First-principles data

crystal	case	functional	remark	result
Si(111):H	reaction AsH3(g) + H* → AsH2* + H2(g) (exchange with a surface group; the two bonds swap partners) at a surface Si atom, in-plane supercell area of 1.15 nm²	HSE06-D3(BJ)//r2SCAN+rVV10 with a CCSD(T) cluster correction	not checked against measurements	E_a (from the adsorbed state) 2.29 eV; energy of the transition state with respect to the infinitely separated reactants 2.10 eV; reverse activation barrier E_a,r with respect to the adsorbed products 2.61 eV; overall activation energy (maximum energy increase from any state to any later state, including desorption) 2.29 eV
OH-terminated amorphous SiO2 (4.1 OH nm⁻²)	reaction O-H* + InCp → O-In* + CpH (InCp = (cyclopentadienyl)indium), A = 1.45 nm² per cell	rev-vdW-DF2//r2SCAN+rVV10	r2SCAN+rVV10 missed its lab check on barriers; one patch of a glass that a learned potential made; the adsorbed and transition states count from slightly different forms of the surface; the slab has a lower form	E_a from the adsorbed state 0.82 eV